DFT results

| crystal | case | functional | remark | result |
|---|---|---|---|---|
| reconstructed bare monoclinic HfO2(001) with 5.7 nm⁻² of O sites then each taken by 2 F | recoil ejection of HfF from the surface, kick along the outward normal to the group HfF as a whole, which has 3 Hf-O and 3 Hf-F bonds to the surface and whose Hf lies 1.69 Å below the highest atom, 1.06 nm² cell at 0 K, one trajectory after a recoil of 12.41 eV | r2SCAN molecular dynamics | may be off, as the trajectory didn't conserve energy well | PE gain (t = 183.32 fs) 8.34 eV; PE gain (t = 240.32 fs) 9.49 eV; PE gain (t = 306.18 fs) 9.53 eV |
| Si(100)-(2×1) surface with all dimers doubly occupied by Br (one per dimer atom) | one impact of a neutral 50 eV Ar atom, incident at 55° from the normal, on a line that passes 1.80 Å from Br 2.1 Å above the top and 1.84 Å from Br 2.1 Å above the top, slab at 0 K, depths below the host's highest atom, negative above it | r2SCAN molecular dynamics | one trajectory, not a mean | PE gain (t = 304.5 fs) 16.51 eV; PE gain (t = 345.1 fs) 15.06 eV; PE gain (t = 680.4 fs) 9.83 eV |
| α-cristobalite SiO2(101) bearing 4.9 single silanols per nm² plus 4.9 added HCl per nm² | one impact of a neutral 25 eV Ar atom, incident along the normal, on a line that passes 1.69 Å from H 0.7 Å above the top and 1.79 Å from O at the top, slab at 0 K, depths below the host's highest atom, negative above it | r2SCAN molecular dynamics | one trajectory, not a mean | PE gain (t = 317.8 fs) 6.22 eV; PE gain (t = 522.2 fs) 3.43 eV |
| half-monolayer O on Mo(110), (2×1) structure with O in threefold-coordinated hollow sites | one impact of a neutral 35 eV Ar atom, incident along the normal, aimed at a point 0.1 Å from the highest atom, which is O, on a line that passes 0.10 Å from O 1.1 Å above the top and 1.65 Å from Mo at the top, slab at 0 K, depths below the host's highest atom, negative above it | r2SCAN molecular dynamics | one trajectory, not a mean | PE gain (t = 73.2 fs) 18.30 eV; PE gain (t = 91.4 fs) 19.08 eV; PE gain (t = 109.5 fs) 23.82 eV; PE gain (t = 127.5 fs) 23.26 eV; PE gain (t = 169.4 fs) 18.20 eV; PE gain (t = 336.1 fs) 15.73 eV |
| bare amorphous InGaZnO4 | recoil ejection of O from the surface, kick along the outward normal to the O atom, which has 1 O-Zn and 2 O-Ga bonds to the surface and lies 0.90 Å below the highest atom, 1.16 nm² cell at 0 K, one trajectory after a recoil of 8.014 eV | r2SCAN molecular dynamics | a learned potential made the glass | PE gain (t = 5.57 fs) 0.92 eV; PE gain (t = 11.88 fs) 3.39 eV; PE gain (t = 18.79 fs) 5.58 eV; PE gain (t = 31.23 fs) 6.59 eV; PE gain (t = 47.81 fs) 6.99 eV; PE gain (t = 68.81 fs) 7.17 eV |
| O/Ru(10-10) at a coverage of 13.1 atoms/nm² | recoil ejection of RuO from the surface, kick along the outward normal to the group RuO as a whole with ligands that it shared with its neighbours, which has 8 Ru-Ru, 2 Ru-O and 2 O-Ru bonds to the surface and whose Ru lies 1.59 Å below the highest atom, 0.92 nm² cell at 0 K, one trajectory after a recoil of 10.74 eV | r2SCAN molecular dynamics | - | PE gain (t = 13.91 fs) 1.67 eV; PE gain (t = 27.79 fs) 2.80 eV; PE gain (t = 42.79 fs) 3.81 eV; PE gain (t = 59.58 fs) 4.35 eV; PE gain (t = 80.44 fs) 6.09 eV; PE gain (t = 107.44 fs) 7.87 eV |
| O/Al(110) at a coverage of 17.8 atoms/nm² | recoil ejection of O from the surface, kick along the outward normal to the O atom, which has 2 O-Al bonds to the surface and is outermost, 0.90 nm² cell at 0 K, one trajectory after a recoil of 10.77 eV | r2SCAN molecular dynamics | - | PE gain (t = 4.84 fs) 1.63 eV; PE gain (t = 10.46 fs) 4.74 eV; PE gain (t = 16.51 fs) 7.00 eV; PE gain (t = 26.49 fs) 8.23 eV; PE gain (t = 39.3 fs) 9.01 eV; PE gain (t = 55.28 fs) 9.28 eV |